Simulation summary

* Ni3Si (Fm-3m, no. 225): DFT (PBE) density of electronic states g(E) within roughly 0.2 eV on either side of the Fermi level 0.694 states/eV per atom, average band velocity magnitude at EF 4.426 10⁵ m/s
* MnRu3 (P4/mmm, no. 123): DFT (PBE) (remark: doubtful) heat of formation 0.11 eV atom⁻¹